Simulation summary

## gas-phase reaction Al(CH3O)Cl2 → AlHCl2 + HCHO
CCSD(T)//PBE0-D3(BJ) results
remark: not checked against measurements
enthalpy of reaction at 298 K: 212.1 kJ mol⁻¹

## gas-phase reaction Si(nPr)(OMe)3 + H2O → Si(nPr)(OH)(OMe)2 + MeOH
ωB97M(2)//PBE0-D3(BJ) results
remark: not checked against measurements
enthalpy of reaction at 298 K: 1.8 kJ mol⁻¹

## gas-phase reaction AlH(CH3)F → Al(CH3)F + H
rev-vdW-DF2//PBE0-D3(BJ) results
remark: not checked against measurements
enthalpy of reaction at 298 K: 342.2 kJ mol⁻¹

## gas-phase reaction ZnH(CF3) → Zn + CHF3
r²SCAN-D4//PBE0-D3(BJ) results
remark: not checked against measurements
enthalpy of reaction at 298 K: -25.4 kJ mol⁻¹

## the gas-phase abstraction Ir(EtCp)(chd) + H → Ir(cyclo[C(CHCH3)CHCHCHCH])(chd) + H2, chd: 1,3-cyclohexadiene
r²SCAN-D4//ωB97X-D3(BJ) results
remark: the same calculation in ωB97M-V missed its lab check on transition metals' reaction enthalpies
ΔH$_{rxn}$ at 298 K: -79.5 kJ mol⁻¹

## gas-phase reaction WOCl4 → WCl4 + O
PBE0-D3(BJ) results
remark: not checked against measurements
enthalpy of reaction at 298 K: 569.1 kJ mol⁻¹
ΔS at 298 K and 1 bar: 157 J/(mol K)

## gas-phase reaction AlH2(CH3CH(CH3)O) → AlH2(CH3CHO) + CH3
r²SCAN-D4//PBE0-D3(BJ) results
remark: not checked against measurements
enthalpy of reaction at 298 K: 317.0 kJ mol⁻¹

## vapor-phase reaction between the acetylacetonato complex Rh(acac) and NH$_3$ yielding RhH(acac)(NH$_2$), acac: acetylacetonate
r²SCAN-D4//ωB97X-D3(BJ) results
remark: the same calculation in ωB97M-V missed its lab check on transition metals' reaction enthalpies; a ground state's spin is unsure
ΔH$_{rxn}$ at 298 K: -126.1 kJ mol⁻¹

## gas-phase reaction GaMe2(NEt2) → GaMe2(NHEt) + C2H4
ωB97M-V//PBE0-D3(BJ) results
remark: not checked against measurements
enthalpy of reaction at 298 K: 73.4 kJ mol⁻¹
Gibbs free energy of reaction at 298 K and 1 bar: 22 kJ mol⁻¹
Gibbs free energy of reaction at 500 K and 1 bar: -14 kJ mol⁻¹
Gibbs free energy of reaction at 700 K and 1 bar: -50 kJ mol⁻¹

## gas-phase reaction C2H6 → C2H5 + H
r²SCAN+rVV10//PBE0-D3(BJ) results
remark: not checked against measurements
enthalpy of reaction at 298 K: 399.4 kJ mol⁻¹

## gas-phase reaction CH2F2 → CHF2 + H
r²SCAN+rVV10//PBE0-D3(BJ) results
remark: not checked against measurements
enthalpy of reaction at 298 K: 399.4 kJ mol⁻¹

## gas-phase reaction CH3CCC(CH3)O → CH3C(O)CCCH2 + H
r²SCAN-D4//PBE0-D3(BJ) results
remark: not checked against measurements
enthalpy of reaction at 298 K: 345.4 kJ mol⁻¹

## gas-phase reaction La(NMe2)3 + H2O → La(NMe2)2(OH) + HNMe2
CCSD(T)//PBE0-D3(BJ) results
remark: not checked against measurements
enthalpy of reaction at 298 K: -67.0 kJ mol⁻¹

## gas-phase reaction SeH(NMe2) → Se + HNMe2
ωB97M-V//PBE0-D3(BJ) results
remark: not checked against measurements
enthalpy of reaction at 298 K: 120.8 kJ mol⁻¹
Gibbs free energy of reaction at 298 K and 1 bar: 82 kJ mol⁻¹
Gibbs free energy of reaction at 500 K and 1 bar: 57 kJ mol⁻¹
Gibbs free energy of reaction at 700 K and 1 bar: 32 kJ mol⁻¹

## the gas-phase reaction WBr4 → WBr3 + Br
r²SCAN+rVV10//PBE0-D3(BJ) results
remark: not checked against measurements
enthalpy of reaction at 298 K: 334.2 kJ mol⁻¹

## gas-phase reaction Sb(SiMe3)3 + NH3 → Sb(SiMe3)2(NH2) + SiHMe3
r²SCAN-D4//PBE0-D3(BJ) results
remark: not checked against measurements
enthalpy of reaction at 298 K: 78.2 kJ mol⁻¹

## gas-phase ligand exchange Al(N(CH3)2)3 + BH3 → AlH(N(CH3)2)2 + BH2N(CH3)2
PW6B95-D3(BJ)//ωB97X-D3(BJ) results
remark: not checked against measurements
ΔH$_{rxn}$ at 298 K: -95.5 kJ mol⁻¹

## gas-phase conversion of MoO$_2$F$_2$ to MoO$_2$(NH$_2$NH)F via protonolysis by N$_2$H$_4$ with release of HF
PBE0-D3(BJ)//ωB97X-D3(BJ) results
remark: the same calculation in ωB97M-V missed its lab check on transition metals' reaction enthalpies
ΔH$_{rxn}$ at 298 K: 11.7 kJ mol⁻¹

## gas-phase reaction SiH2Br2 → SiHBr + HBr
r²SCAN+rVV10//PBE0-D3(BJ) results
remark: not checked against measurements
enthalpy of reaction at 298 K: 287.6 kJ mol⁻¹

## gas-phase reaction AsH2(nPr) → AsH + C3H8
ωB97M-V//PBE0-D3(BJ) results
remark: not checked against measurements
enthalpy of reaction at 298 K: 120.8 kJ mol⁻¹
Gibbs free energy of reaction at 298 K and 1 bar: 78 kJ mol⁻¹
Gibbs free energy of reaction at 500 K and 1 bar: 49 kJ mol⁻¹
Gibbs free energy of reaction at 700 K and 1 bar: 20 kJ mol⁻¹

## the gas-phase reaction Hf(CH3)2Cp2 + B(OH)(OSiH3)2 → Hf(OB(OSiH3)2)(CH3)Cp2 + CH4, second reactant: a molecular model of boron's hydroxyl; surface modeled: silica
r²SCAN-D4//ωB97X-D3(BJ) results
remark: not checked against measurements
ΔH$_{rxn}$ at 298 K: -185.2 kJ mol⁻¹

## gas-phase reaction Al(dmap)(CH3)2 → Al(dmap)(CH3) + CH3, dmap: 1-dimethylamino-2-propoxide
rev-vdW-DF2//PBE0-D3(BJ) results
remark: not checked against measurements
enthalpy of reaction at 298 K: 342.5 kJ mol⁻¹

## gas-phase conversion of AlH(CH$_3$)$_2$ to AlH(NH$_2$NH)(CH$_3$) via protonolysis by N$_2$H$_4$ with release of CH$_4$
CCSD(T)//ωB97X-D3(BJ) results
ΔH$_{rxn}$ at 298 K: -107.9 kJ mol⁻¹

## gas-phase abstraction Ru(chd)(CO)3 + NH2 → Ru(cyclo[CH2CHCHCHCHCH])(CO)3 + NH3, chd: 1,3-cyclohexadiene
ωB97M-V//ωB97X-D3(BJ) results
remark: this method missed its lab check on transition metals' reaction enthalpies
ΔH$_{rxn}$ at 298 K: -82.1 kJ mol⁻¹
Δ$_r$G(100 °C, 1 bar): -89.2 kJ mol⁻¹
Δ$_r$G(200 °C, 1 bar): -91.1 kJ mol⁻¹
Δ$_r$G(300 °C, 1 bar): -92.9 kJ mol⁻¹
Δ$_r$G(400 °C, 1 bar): -94.8 kJ mol⁻¹

## silylation channel of the gas-phase In(CH$_3$)$_3$ + SiHCl$_3$ reaction leading to In(SiCl$_3$)(CH$_3$)$_2$ + CH$_4$
PBE0-D3(BJ)//ωB97X-D3(BJ) results
remark: not checked against measurements
ΔH$_{rxn}$ at 298 K: -68.5 kJ mol⁻¹

## gas-phase reaction Al(CH3CH(CH2)CH3)2Cp → Al(CH3CH(CH2)CH3)(CH3CHCH2)Cp + CH3
PBE0-D3(BJ) results
remark: not checked against measurements
enthalpy of reaction at 298 K: 318.4 kJ mol⁻¹
ΔS at 298 K and 1 bar: 166 J/(mol K)

## gas-phase reaction Ir(hfac)(cod) + NH3 → Ir(NH2)(cod) + Hhfac, cod: 1,5-cyclooctadiene, hfac: hexafluoroacetylacetonato
PBE0-D3(BJ) results
remark: not checked against measurements; a species has a lower, rearranged form
enthalpy of reaction at 298 K: 188.5 kJ mol⁻¹
reaction entropy change at 298 K, 1 bar: 63 J/(mol K)

## gas-phase conversion of SiCl(CH$_3$)$_3$ to SiI(CH$_3$)$_3$ via protonolysis by HI with release of HCl
PBE0-D3(BJ)//ωB97X-D3(BJ) results
ΔH$_{rxn}$ at 298 K: 12.0 kJ mol⁻¹

## gas-phase reaction Al(CH3CH(CH2)CH3)2I → Al(CH3CH(CH2)CH3)(CH3CHCH2)I + CH3
RPBE//PBE0-D3(BJ) results
remark: not checked against measurements
enthalpy of reaction at 298 K: 270.9 kJ mol⁻¹

## the gas-phase reaction Hf(NEtMe)4 + HF → HfF(NEtMe)3 + HNEtMe
PBE0-D3(BJ) results
remark: not checked against measurements
enthalpy of reaction at 298 K: -121.1 kJ mol⁻¹
reaction entropy change at 298 K, 1 bar: 31 J/(mol K)

## gas-phase ligand-exchange reaction TaBr$_5$ + AlH(CH$_3$)$_2$ → TaHBr$_4$ + Al(CH$_3$)$_2$Br
PW6B95-D3(BJ)//ωB97X-D3(BJ) results
remark: not checked against measurements
ΔH$_{rxn}$ at 298 K: -52.5 kJ mol⁻¹

## gas-phase reaction RuCp(dmpd) + NH3 → RuCp(NH2) + Hdmpd, dmpd: 2,4-dimethylpentadienyl
r²SCAN-D4//PBE0-D3(BJ) results
remark: not checked against measurements
enthalpy of reaction at 298 K: 213.8 kJ mol⁻¹